Simulation summary

crystal & space group & case & measured & theory & result \\
\hline
CuMg5O6 & C2/m & - & - & r2SCAN meta-GGA & bulk modulus K 166 GPa \\
La$_2$Pd$_5$Cu$_5$ intermetallic & Cmmm & (101) slab & - & r2SCAN meta-GGA & surface energy σ 1.40 J/m² \\
scheelite-type BaO$_4$W & - & - & density = 6.35 g/cm³ (tetragonal) & r2SCAN+rVV10 & density 6.45 g cm⁻³; formation energy ΔE$_{cp}$ relative to the most competing phases -67 meV atom⁻¹; E$_{coh}$ per atom 6.57 eV per atom \\
LuV$_2$O$_6$ (lutetium vanadium oxide) & P$\bar{1}$ & - & - & r2SCAN+U & formation enthalpy -2.87 eV per atom \\
BeO (beryllium oxide) & P4$_2$/mnm & (100) slab & - & r2SCAN meta-GGA & VBM depth below vacuum 7.20 eV \\
Y$_4$BeI$_5$ (yttrium beryllium iodide) & C2/m & - & - & r2SCAN meta-GGA & area-averaged γ of the equilibrium crystal shape (ECS) 0.17 J/m²; area fraction of the dominant facet family in the Wulff shape 55 %; flatness of the Wulff construction 1.568; elongation of the crystal's equilibrium form 3.12; degree of sphericity of the equilibrium crystal habit 0.67; formation energy E$_f$ of 5 nm NPs -1.088 eV per atom \\
In$_{36}$OsSe$_{18}$Te$_{17}$ & Cm & - & - & r2SCAN+rVV10 & bulk modulus K 28 GPa \\
Mg$_2$HgCdS$_4$ (magnesium mercury cadmium sulfide) & I$\bar{4}$2m & - & - & r2SCAN meta-GGA & magnetization M 0.00 μB/atom \\
PbPo & Fm-3m & - & - & r2SCAN meta-GGA & splitting between the top two valence bands at the VBM 0.72 eV \\
Cd2Sn2As3P & C2 & - & - & r2SCAN meta-GGA & elastic shear modulus 27 GPa; Young's modulus of elasticity 70 GPa \\
Ca$_2$Pd$_3$Cu intermetallic & R$\bar{3}$m & (12$\bar{3}$2) slab & - & r2SCAN meta-GGA & surface energy σ 1.22 J/m² \\
Mn$_5$Ga$_2$Si (manganese gallium silicide) & I4/mmm & - & - & r2SCAN meta-GGA & lowest antisite pair formation energy 0.19 eV \\